DFT results

Compound & Symmetry & Case & Functional & V/N [Å³ per atom] \\
\hline
HfTi2NiSi4 & Pm & at 5 GPa & PET-OMat-S (machine-learned potential) & 14.6 \\